Computed values

Q: What does SOGGA give for Co₈MoNb₃ (No. 8)?
A: The density of states within about 0.4 eV of the Fermi level is 1.514 states/eV per atom.

Q: What does PBEsol+DMFT give for Sn₃Fe₂V (No. 65)?
A: The largest lasting moment of a d shell in the paramagnet is 1.819 μB and the largest instantaneous moment of a d shell is 2.319 μB.

Q: What does r2SCAN+D3(BJ) give for an As-for-S substitution (AsS) (site 2 of 4) in wurtzite-kesterite ZnAg₂SiS₄ (1 of 16 replaced)?
A: The substitution energy is 2.15 eV.

Task: estimate the DFT (r2SCAN) result for an Al-for-Ge substitution (AlGe) in SnCdGeO₄ (No. 26) (1 of 4 replaced) (remark: doubtful: it includes the strain energy of another functional's geometry).
Answer: substitution energy -3.37 eV

Task: estimate the DFT (PBEsol) result for a neutral N self-interstitial (Nᵢ) in dihafnium nitride (No. 58) (24-site supercell).
Answer: density of states within about 0.4 eV of the Fermi level 0.428 states/eV per atom

Q: What does HISS give for the (10-10) surface of RbNiBr3 (P63/mmc) (18.8 Å film) (remark: not the ground state)?
A: The net moment is 0.40 μB/atom.

Q: What does hybrid DFT (HSE06) give for an orthorhombic NbCaO₃(100) slab (slab thickness = 5.6 Å)?
A: The work function is 2.79 eV.

Q: What does hybrid DFT (HSE06) give for a WVTaSi₆(010) slab (No. 42) (slab thickness = 15.8 Å)?
A: The theoretical band gap is 0.00 eV.

Q: What does hybrid DFT (HSE06) give for Ge substituting for As (5-fold site) in Sr2Pd4PAs3 (P-4m2) (1 in 12)?
A: The density of states within about 0.4 eV of the Fermi level is 0.385 states/eV per atom.

Q: What does LDA+U give for an In-for-vanadium substitution (In(V)) in V₂UO₆ (No. 162) (1 of 6 replaced) (remark: doubtful)?
A: The density of states within about 0.4 eV of the Fermi level is 0.436 states/eV per atom and the spin polarisation near the Fermi level is 82.89 %.

Task: estimate the SevenNet-l3i5 (machine-learned potential) result for the (100) surface of Ag2CuSnSe4 (I-42m) (14.2 Å film).
Answer: surface energy 0.38 J/m2

Q: What does hybrid DFT (HSE06) give for the (11-20) surface of Ta2VO6 (P-31m) (10.3 Å film)?
A: The net moment is 0.33 μB/atom.

Q: What does PET-MAD-S 1.6 (machine-learned potential) give for the (10-10) surface of CaPd4Ga2Al (R-3m) (5.0 Å film)?
A: The surface energy is 1.16 J/m2.

Q: What does DFT-LDA give for PbSn₂NbTi₂Zr₃ (No. 38) (remark: doubtful: it includes the strain energy of another functional's geometry)?
A: The energy of formation is -0.35 eV/atom.

Task: estimate the PET-OMat-S (machine-learned potential) result for Zr₂HfMn₂S₈ (No. 12).
Answer: shear modulus (Hill average) 23.31 GPa, Young's modulus (Hill average) 61.15 GPa, highest zone-centre vibration of the computed cell 351.3 cm⁻¹, energy of mixing from Mn2Zr3S8 and Mn2Hf3S8 in the C2/m structure -1.264 meV/atom, Poisson's ratio (Hill average) 0.311 and longitudinal speed of sound in a polycrystal 4.457 km/s

Task: estimate the DFT (PBEsol) result for In₄SnMnS₈ (No. 160) (remark: not the ground state).
Answer: density of states within about 0.4 eV of the Fermi level 0.315 states/eV per atom, spin polarisation near the Fermi level -53.29 % and largest spin moment on one atom 1.488 μB